- TiN (space group Fm-3m), Y migration by the vacancy mechanism, on Ti's site, paired with a vacancy of Ti: r2SCAN (remark: not checked against measurements) vacancy–solute binding energy, positive for attraction 0.06 eV
- elemental ruthenium (space group No. 194), defect pair of interstitial hydrogen and off-center chlorine substituting for ruthenium, 96-site supercell: r2SCAN (remark: not checked against measurements; may include binding to the vacancy beside Cl) binding energy Eb in the most energetically favorable arrangement identified (positive values indicate attraction) 0.326 eV
- fluorine-terminated m-HfO₂(001) with a bridging F density of 7.6 nm⁻², F atom (bonded to B, and to Hf of the surface; one of 2 alike) of intact adsorbed BF3, coverage 0.95 per nm²: HSE06 ΔSCF on r2SCAN+rVV10 geometries (remark: its lab check passed, but had no case like this; one of several forms of this termination; the surface is metastable, as it has a lower form) F 1s core ionization energy (relative to the vacuum level of the surface with no adsorbate, calibrated using one experimental peak) 692.06 eV
- bixbyite diindium trioxide (space group No. 206), P substitutional on O (P_O), charge +2, spin 1/2, about C1 symmetry, nucleus: In with 6 O at 2.10 to 2.26 Å, 3.26 Å from the atom with the most spin: PBEsol on HSE06 geometries (remark: this charge is never the stable one; the isotropic part lacks core polarization) ¹¹⁵In isotropic hyperfine constant 58.5 MHz, b(¹¹⁵In) (A∥ = a + 2b) 3.94 MHz
- atomic O adsorbed on Ir(211) precovered with 1.6 (EtCp) per nm², 1.82 nm² cell: optB88-vdW//rev-vdW-DF2 (remark: the same calculation in rev-vdW-DF2 missed its lab check on clean surfaces) E_f (vs. H₂O(g), H₂(g)) -0.32 eV
- carbon-doped cubic BN (space group F-43m), 6.25% N-site substitution, 5.3×10²¹ cm⁻³, periodic array of neutral dopants, at the undoped r2SCAN lattice, no spin-orbit coupling: TASK on r2SCAN geometries (remark: the same calculation in HSE06 missed its lab check) optical effective mass m*_opt (undoped host, rigid bands, same hole concentration) 0.723 m₀, unscreened ħω_p (undoped host, rigid bands, same hole concentration) 3.18 eV
- tantalum(IV) carbide (space group No. 225), random substitution of tantalum by copper, 12.0 per 100 lattice sites, or 24% of the Ta sites: PBEsol (remark: not fully relaxed) typical nearest-neighbor distance d(Cu–Cu) 2.89 Å, typical interatomic distance from copper to the closest tantalum atom 2.94 Å, typical interatomic distance from copper to the closest carbon atom 2.09 Å, typical nearest-neighbor distance d(Ta–Ta) 3.08 Å, typical interatomic distance from tantalum to the closest carbon atom 2.15 Å, typical nearest-neighbor distance d(C–C) 3.06 Å
- bare Co(0001), band of the Mo-O stretch of O bonded to two Co and Mo (one mode per cell) at the reacting site after the step MoO2Cl2 → MoO2Cl* + Cl*, 0.8 nm² cell: PBEsol (remark: not checked against measurements; the product may have lower forms) infrared band strength per cell for out-of-plane polarisation 0.1 km/mol
- gas-phase dissociation TiH(iPr)3 → TiH(iPr)2 + iPr: r2SCAN-D4//ωB97X-D3(BJ) (remark: not checked against measurements) bond dissociation energy D_0 2.23 eV
- one HF molecule on free-standing graphene with a 16-atom hole (four rings, fused as in pyrene) whose 10 rim atoms are replaced by O: rev-vdW-DF2 on r2SCAN+rVV10 geometries (remark: r2SCAN+rVV10 missed its lab check on the few such cases measured) physisorption binding energy Eb (negative for a bound state) -0.198 eV
- quartz (silicon(IV) oxide) (space group No. 154), pair made of a P substitutional on Si and a Mg substitutional on Si (P_Si–Mg_Si), net spin 1 μB at charge +2 and 0 μB at charge +1: HSE06 (remark: it has rearranged away from the named sites; such barriers missed their lab check, and real ones can be far lower) height of the crossing point above the initial-state minimum in the configuration coordinate diagram, hole capture at q = +1 0.13 eV, Marcus-theory energy barrier to hole capture, initial charge +1 0.13 eV
- amorphous In-Zn oxide (In:Zn = 1:2), O atom (bonded to 1 In and 3 Zn; 3.33 Å from the defect) at an O vacancy holding two H (charge +2; as one H on metal and a hydroxyl; the missing O was bonded to 2 In and 1 Zn; nearest metals Zn at 1.9 Å, In at 2.0 Å, In at 2.0 Å, In at 3.2 Å and Zn at 3.9 Å): r2SCAN (remark: such values missed their lab check; a learned potential made the glass) ¹⁷O NMR quadrupolar coupling parameter C_Q 2.53 MHz, asymmetry ηQ of the quadrupole coupling tensor 0.70
- amorphous oxide of In and Zn in the atomic ratio 1:1, In atom (with a share of the trapped electrons; neighbours O at 2.07, 2.10 and 2.19 Å; nearest metal In at 2.92 Å; 1.41 Å from the defect) at an O vacancy (charge 0; the missing O was bonded to 4 In; nearest metals In at 1.4 Å, In at 2.0 Å, In at 2.4 Å, In at 2.5 Å and Zn at 3.3 Å): r2SCAN (remark: not checked against measurements; a learned potential made the glass; with the core hole its sign may differ) initial-state In 1s core-level binding energy shift relative to the In average in the defect-free film 0.52 eV, initial-state ΔBE(In 1s) vs. the same atom without the defect 0.58 eV
- TiSi2 (space group Cmcm), I trapped at a vacancy of Si, the lowest of the inequivalent Si sites, I next to 4 Ti and 8 Si, including the vacancy's formation, I taken from HI with release of H2, removed Si referred to the pure element: PBEsol on rescaled r2SCAN geometries (remark: not checked against measurements) dissolution energy neglecting zero-point vibrations 3.94 eV, heat of solution with the ZPE correction calculated in r2SCAN 3.96 eV
- the reaction Ni(tmeda)(C2H4)Cl* → Ni(tmeda)Cl* + C2H4* on Ni(111), tmeda: tetramethylethylenediamine: rev-vdW-DF2 (remark: this method missed its lab check; the path may rise further; only an estimate, as no saddle converged; further bonds break past the saddle) ETS − EIS, with the adsorbed reactant as initial state 0.25 eV
- Si vacancy near the Si₄O₅N₂/Si(001) interface, 7.7 Å into the Si from interface 1, at a site bonded to 4 Si: HISS (remark: one site in one model; the same calculation in HSE06 missed its lab check) E(-1/-2) − EV, with EV of Si 1.39 eV
- amorphous In-Ga oxide (In:Ga = 1:2), O atom (bonded to 1 In and 2 Ga; to 3 Ga without the defect; 3.89 Å from the defect) at an O vacancy (charge 0; the missing O was bonded to 2 In and 1 Ga; nearest metals Ga at 1.6 Å, In at 1.7 Å, In at 2.7 Å, In at 2.9 Å and Ga at 3.4 Å): LAK on r2SCAN geometries (remark: such values missed their lab check; a learned potential made the glass; the sign means little, as η is near 1) ¹⁷O NMR quadrupolar coupling parameter C_Q -3.79 MHz
- dissociation of adsorbed CH₂CNH into adsorbed CHCNH and H on Pt(111): rev-vdW-DF2 (remark: not checked against measurements) reaction energy relative to isolated adsorbed species, without coadsorbate interactions 0.04 eV
- amorphous In-Zn oxide (In:Zn = 5:1), O atom (bonded to 3 In; 3.39 Å from the defect) at an O vacancy (charge +2; the missing O was bonded to 1 In and 2 Zn; nearest metals Zn at 2.0 Å, Zn at 2.1 Å, In at 2.3 Å, Zn at 3.2 Å and In at 3.6 Å): HSE06 on r2SCAN geometries (remark: such values missed their lab check; a learned potential made the glass) ¹⁷O NMR quadrupolar coupling parameter C_Q 4.97 MHz
- Au (space group Fm-3m), Co migration by the vacancy mechanism, on Au's site, paired with a vacancy of Au: r2SCAN (remark: this method missed its lab check on differences between solutes) Ea for diffusion, equilibrium cv 1.02 eV, Q at fixed vacancy concentration 0.59 eV
- amorphous In-Ga-Zn oxide (In:Ga:Zn = 2:1:3), O atom (bonded to 1 In and 3 Zn; to 1 In and 2 Zn without the defect; 3.00 Å from the defect) at an O vacancy holding two H (charge 0; as two H on metals; the missing O was bonded to 1 Ga and 3 Zn; nearest metals Zn at 1.9 Å, Zn at 2.0 Å, Zn at 2.5 Å, Ga at 3.2 Å and Zn at 3.3 Å): r2SCAN (remark: not checked against measurements; a learned potential made the glass; with the core hole its sign may differ) initial-state O 1s core-level binding energy shift relative to the O average in the defect-free film 0.01 eV, initial-state ΔBE(O 1s) vs. the same atom without the defect 0.20 eV
- CuGaP₂S₆ monolayer with the CuInP₂S₆ prototype structure, relaxed from a polar start, dipole pointing up: r2SCAN+rVV10 (remark: not checked against measurements; another form is lower than the polar one) shortest Ga–S bond length for 6-coordinate Ga 2.41 Å, max d(Ga-S) for CN(Ga) = 6 2.62 Å, Cu–S bond length at 3-coordinated Cu 2.20 Å
- reaction Rh(CH2CHCHCH2)(Cp)* + O* → Rh(cyclo[CCHCHCHCH])(CH2CHCHCH2)* + OH* on Rh(100): rev-vdW-DF2 (remark: a lower path, on which other bonds change too, may exist) C-H separation at the saddle point for the dissociating bond 1.44 Å, transition-state H–O distance for the bond being formed 1.24 Å, imaginary frequency of the transition state (magnitude, rigid slab) 1517 cm⁻¹, transition-state net Bader charge of the adsorbate -0.95 e, ZPE difference between transition state and initial state -0.09 eV
- hydroxylated wurtzite ZnO(0001), with 5.6 bridging OH per nm², reaction OH* + H2S → SH* + H2O (surface group's replacement), 1.08 nm² cell: rev-vdW-DF2//r2SCAN+rVV10 (remark: not checked against measurements; a barrierless path may exist; a higher saddle may lie on the way; the polar slab has an unscreened field; the product isn't quite the equation's; the saddle covers only a later part of the step) reaction barrier referenced to the starting point of the path 0.35 eV, apparent activation energy (TS relative to the separated reactants) -1.28 eV
- Cl-capped Si(111) (one Cl per first-layer Si) functionalized with 0.9 F per nm² by displacement of Cl, recoil ejection of SiF from the surface, kick along the outward normal to the group SiF as a whole, which has 3 Si-Si bonds to the surface and whose Si lies 2.07 Å below the highest atom, 1.15 nm² cell at 0 K: r2SCAN mean length of the Si-Si bonds anchoring it to the surface, before the kick 2.35 Å, Si–F distance inside the group before the recoil kick 1.61 Å, group Bader charge q_Bader before recoil -0.08 e
- C on N's site with added H near the interface of Al2O3 on GaN(0001), 4.1 Å into the GaN from interface 1, the Ga face, (0001), of GaN against Al2O3: r2SCAN (remark: one site in one model; shallow levels aren't counted) charge state with the lowest formation energy at every Fermi level in the GaN gap 0.00 e
- amorphous InGaZnO4, O atom (bonded to 1 In and 2 Ga; 2.45 Å from the defect) at an O vacancy with one H 3.4 Å away (charge -1; as H on metal; the missing O was bonded to 3 In and 1 Ga; the metals nearest to the vacant site are Ga at 1.5 Å, Zn at 1.9 Å, Ga at 2.2 Å, Zn at 3.2 Å and Ga at 3.3 Å): LAK on r2SCAN geometries (remark: such values missed their lab check; a learned potential made the glass; metals trap two of the electrons, and in HSE06 such forms are almost never as stable as charge +1) ¹⁷O NMR quadrupolar coupling parameter C_Q 5.86 MHz
- an As dangling bond (backed by three Ga) with added OH near the interface of HfO2 on GaAs(110), 1.1 Å into the GaAs from interface 2, the lower (110) face of GaAs against HfO2: HSE06 (remark: one site in one model; the passivant doesn't stay bonded at the defect; the defect moves or rebonds away from this site; its depth differs with its charge) total spin moment in charge state -1 1 μB, maximum Hirshfeld spin moment on a single atom (As), charge state -1 0.63 μB
- wurtzite gallium mononitride, Nb substitutional on Ga (Nb_Ga), charge +1, 1 unpaired electron, no free-carrier scattering, 1e20 defects/cm³, averaged over directions: r2SCAN + T-matrix and Boltzmann transport (remark: this method missed its lab check on dopants that give free carriers; the defect's scattering is probably a little low; leaves out scattering by the defect's spin or reorientation) drop in κ_lat at T = 300 K 57 %, increase in thermal resistivity at 300 K 5.5 m K/kW
- amorphous In-Ga-Zn oxide (In:Ga:Zn = 1:1:2), O atom (bonded to 2 In and 2 Zn; 2.94 Å from the defect) at interstitial H (charge -1; as H on metal; nearest metals Zn at 1.6 Å, Ga at 1.7 Å, Ga at 3.5 Å, In at 3.5 Å and In at 3.6 Å): r2SCAN (remark: such values missed their lab check; a learned potential made the glass; usually not the lowest form at this charge) ¹⁷O NMR quadrupolar coupling parameter C_Q 1.58 MHz, asymmetry ηQ of the quadrupole coupling tensor 0.77
- HfZrO4 (space group Pc), La on Zr's site next to Si on Hf's site, polar orthorhombic phase, Hf and Zr in alternate (001) planes, charge -1, C1 symmetry, local vibrational mode: the highest of 3, mainly a stretch of O-Si: r2SCAN (remark: its lab check passed, but had no case like this) harmonic frequency ω 859 cm⁻¹, harmonic vibrational frequency with silicon-30 substituted for the defect's silicon-28 atom 852 cm⁻¹, harmonic frequency ω with an O atom 1.66 Å away from the defect's Si labeled as ¹⁸O instead of ¹⁶O 835 cm⁻¹
- monoclinic ZrO₂, space group P21/c, with Mg on 6.25% and Mo on 6.25% of cation sites, stress-free, one quasi-random Zr28Mg2Mo2O64 cell: r2SCAN+rVV10 mean Z* of Mg 2.40 e, mean Z* of Zr 5.33 e, mean Z* of Mo 6.58 e, mean Z* of O -2.61 e